Simulation summary

Q: What does r2SCAN molecular dynamics give for one impact of a neutral 35 eV Ar atom on clean TiN(100) surface (incident along the normal, aimed at a point 0.1 Å from the highest Ti atom, on a line that passes 0.10 Å from Ti 0.2 Å below the top and 0.10 Å from N 2.2 Å below the top, slab at 0 K) (remark: not checked against measurements; one trajectory, not a mean)?
A: The N_broken (slab bonds, final) is 0.00.

Task: estimate the r2SCAN molecular dynamics result for one impact of a neutral 25 eV F atom on bare (0001) face of Ru (0 K slab, normal-incidence trajectory whose line lies 0.77 Å from one Ru at the top and 1.30 Å from another Ru 2.0 Å under the top) (remark: not checked against measurements; one trajectory, not a mean).
Answer: N_broken (slab bonds, final) 0.00